Simulation summary

Ga2PAs(11-20) slab [P3m1], 7.9 Å thick film; PET-OMAD-S (machine-learned potential); E_surf 0.67 J/m²
TiO2(001) slab [Pnma], 13.5 Å thick film; MACE-MPA-0 (machine-learned potential) (remark: doubtful); E_surf 0.84 J/m² [measured: TiO2 (rutile, P42/mnm): mean surface energy 2.2 J/m² (surface enthalpy)]
CdMnTe2 [P-3m1], (10-10) surface, 11.0 Å film; PBEsol (remark: not the ground state; doubtful: it includes the strain energy of another functional's geometry); E_surf 0.49 J/m²
InF3(11-20) slab [R-3c], 8.1 Å thick film; PBEsol; E_surf 0.71 J/m²
face-centered cubic Au(111) slab, 7.1 Å thick film; PET-OMat-S (machine-learned potential); E_surf 0.66 J/m² [measured: Au (Fm-3m): mean surface energy 1.4 J/m² (solid-vapor)]
FeSi-type CoGe(001) slab, 4.6 Å thick film; PBEsol (remark: doubtful: it includes the strain energy of another functional's geometry); E_surf 1.54 J/m²
AgCu2Sn(001) slab [Cmcm], 11.0 Å thick film; PET-OMAD-S (machine-learned potential); E_surf 0.93 J/m²
Cs3K2Cl5(110) slab [P4/mmm], 11.5 Å thick film; BLYP (remark: doubtful: it includes the strain energy of another functional's geometry); E_surf 0.11 J/m²
WMoSi4(110) slab [Cmme], 5.9 Å thick film; PET-OMat-S (machine-learned potential); E_surf 2.40 J/m²
HfTiGe2 [Amm2], (010) surface, 3.8 Å film; MS2 (remark: doubtful: it includes the strain energy of another functional's geometry); E_surf 1.94 J/m²
LaO(110) slab [Fm-3m], 5.4 Å thick film; SevenNet-l3i5 (machine-learned potential); E_surf 0.86 J/m²
Ag2CuSn(010) slab [P21/m], 4.6 Å thick film; PET-OMAD-S (machine-learned potential); E_surf 0.83 J/m²
B1 KCl(001) slab, 9.3 Å thick film; PBE+D3(BJ) (remark: doubtful: it includes the strain energy of another functional's geometry); E_surf 0.22 J/m² [measured: surface energy 0.11 J/m² (single crystal, (001) face, 298 K, in air, cleavage)]
InYAl2N4(11-20) slab [P3m1], 6.8 Å thick film; PBE; E_surf 0.95 J/m²
ScInN2(11-20) slab [R-3m], 8.2 Å thick film; LDA (remark: doubtful: it includes the strain energy of another functional's geometry); E_surf 2.48 J/m²
beta-SrSi2 [I41/amd], (100) surface, 6.6 Å film; PBEsol; E_surf 0.93 J/m²
Nb2SC MAX phase(11-20) slab, 4.9 Å thick film; PBE (remark: doubtful: it includes the strain energy of another functional's geometry); E_surf 1.80 J/m²
D023 ZrAl3(100) slab [I4/mmm], 10.0 Å thick film; PBE; E_surf 1.69 J/m²
Mg3SSe2 [P3m1], (11-20) surface, 6.2 Å film; rSCAN (remark: doubtful: it includes the strain energy of another functional's geometry); E_surf 0.58 J/m²
SnO2(0001) slab [P3221], 6.4 Å thick film; PET-OMat-S+D3(BJ) (machine-learned potential); E_surf 1.15 J/m²
LaCuOSe [P4/nmm], (100) surface, 8.0 Å film; r2SCAN+D4 (remark: doubtful: it includes the strain energy of another functional's geometry); E_surf 0.94 J/m²
WMo [C2/m], (100) surface, 4.4 Å film; r2SCAN+SOC (remark: doubtful: it includes the strain energy of another functional's geometry); E_surf 3.15 J/m²
W3Ge2Si4(100) slab [Fmm2], 6.9 Å thick film; PBEsol; E_surf 2.31 J/m²
Fe2N [Pbcn], (001) surface, 9.5 Å film; PBE; E_surf 1.58 J/m²